Simulation summary

Formula; Symmetry; Case; Method; Remark; Result
Ni(CO)4* → Ni(CO)3* + CO* on H-precovered, Si-terminated NiSi2(111) (5.2 H/nm²); -; periodic surface cell of 1.15 square nanometres; harmonic transition-state theory on RPBE//rev-vdW-DF2; "an adsorbed state may be short-lived; may be too fast, as any rise to the separated fragments isn't counted; the reactant is unbound in this method, so this means little"; "log10(kf/s⁻¹) at 200 °C 1.8; log10(kf/s⁻¹) at 300 °C 3.5; log10(kf/s⁻¹) at 400 °C 4.7"
diamond cubic Si; Fd-3m; S on Si's site next to interstitial Ni, charge 0, atom: Si with 1 Ni at 2.29 Å, 3 Si at 2.35 to 2.40 Å and 1 S at 2.37 Å, 2.3 Å from the defect; PBEsol ΔSCF on r2SCAN geometries; "such values missed their lab check; one k-point can split like atoms by about 0.3 eV; the frozen core may make Si's shifts 10 to 20% too large"; EB(Si 2p) − EB(Si 2p, perfect crystal) 0.54 eV
aqueous conversion of [Ce(C6H15NO3)(H2O)5]³⁺ (capped square antiprismatic, doublet, ligand bound by 3 alcohol OH and 1 amine N, protonated at coordinated alcohol O ×3) to [Ce(C6H15NO3)(H2O)4]³⁺ (dodecahedral, doublet, ligand bound by 3 alcohol OH and 1 amine N, protonated at coordinated alcohol O ×3); -; "balanced by liquid water; ligand, in any protonation state: triethanolamine"; ωB97M-V/SMD//B3LYP-D4 with no outer waters; not checked against measurements; ΔG° at 25 °C 0.4 kJ/mol
amorphous Ga2O3; -; "O atom (bonded to 3 Ga; 2.08 Å from the defect) at an O vacancy (charge +2; the missing O was bonded to 3 Ga; nearest metals Ga at 2.4 Å, Ga at 2.7 Å, Ga at 2.8 Å, Ga at 3.0 Å and Ga at 3.0 Å)"; r2SCAN; "such values missed their lab check; a learned potential made the glass"; "electric quadrupole coupling constant C_Q of the O-17 nucleus 6.20 MHz; quadrupole asymmetry parameter η 0.36"
amorphous MgSiO3; -; reaction Si-O + H2 → Si-H + H-O of one molecule with one Si-O bond, at one 1.63 Å bond picked as typical, with the attacked Si bonded to 4 O, and the leaving O to 1 Si and 2 Mg at angles of 117° and 125° to the bond; transition-state theory on r2SCAN+rVV10; "not checked against measurements; a learned potential made the glass; other bonds change too; the search is unsure in glasses with a metal; the highest of 3 saddles; includes the molecule's move from another atom, where it may react more easily; rough, as the saddle's unstable mode wasn't resolved; a higher saddle may lie on the way; no tunnelling or back reaction"; "lg k at 400 °C (rate constant k in s⁻¹, reactant molecule already beside the bond) -2.7; lg k at 900 °C (rate constant k in s⁻¹, reactant molecule already beside the bond) 3.8"
the reaction Sc(MeCp)3* → Sc(MeCp)2* + (MeCp)* on Al/Sc-terminated Al3Sc(111) precovered with 3.4 C2H5 per nm²; -; 2.03 nm² cell; harmonic transition-state theory on RPBE//rev-vdW-DF2; "the surface itself rearranges; the layer rearranges into a higher form than its reference, and a lower one may exist; the barrier may be too high, as the path starts above the reactants' lowest state; only an estimate, as no saddle converged; may be too fast, as any rise to the separated fragments isn't counted; the reactant is unbound in this method, so this means little"; "log10(kf/s⁻¹) at 200 °C -8.7; log10(kf/s⁻¹) at 300 °C -5.0; log10(kf/s⁻¹) at 400 °C -2.4"
reaction CoCp(CO)2(g) + 5 HCOOH(g) → Co(s) + 12 CO(g) + 15/2 H2(g); -; -; ωB97M-V with measured sublimation enthalpies; this method missed its lab check; heat of reaction at 298 K (ΔH) 7.15 eV
O interstitial at the SiO2/Si0.75Ge0.25(001) interface (Si0.75Ge0.25 strained to Si); -; 1.2 Å into the Si0.75Ge0.25 from interface 2, bonded to 2 Si at charge 0; HISS; "one site in one model; shallow levels aren't counted"; equilibrium defect charge state across the full band gap of Si0.75Ge0.25 0.00 e
aqueous-phase [Y(H3SiO4)2(H2O)6]+; -; "dodecahedral, singlet, ligand bound by 2 O, protonated at O ×6; ligand, in any protonation state: silicate"; B3LYP-D4/C-PCM with no outer waters; -; "r(Y–O_lig) 2.213 Å; r_min(Y–O_water) 2.441 Å; largest Y–Ow bond distance 2.530 Å"
Al4Sb3As; P-43m; Zn on Al's site, an ordered alloy; r2SCAN+rVV10; -; "Bader charge of the Zn atom in charge state 0 0.40 e; Bader charge of the Zn atom in charge state -1 0.41 e"
Cu_5 adsorbed on TMS-functionalized α-cristobalite SiO2(101) (2.4 O-TMS and 2.4 OH groups per nm²); -; minimum-energy configuration found, non-reacted with the surface; rev-vdW-DF2; "the same calculation in r2SCAN+rVV10 missed its lab check; an atom lies within the surface; may include a change of the surface itself; includes the cost of raising sunken adatoms to the surface; rests on an intact structure that is metastable against reacting with the surface; a cluster changed between flat and heaped in this method; the flat form isn't level"; reaction energy for cluster(N) → cluster(N−1) + isolated adatom, all adsorbed 1.57 eV
the aqueous reaction H2O2 + Zn(OH)(SH)(H2O)2 → H2O + Zn(OH)(OSH)(H2O)2; -; undissociated molecules at 1 mol/L in pure water, no explicit solvent; PBE0-D3(BJ)/SMD//B3LYP-D4; checked against only a few measurements; Gibbs free energy of reaction at 25 °C -148.4 kJ/mol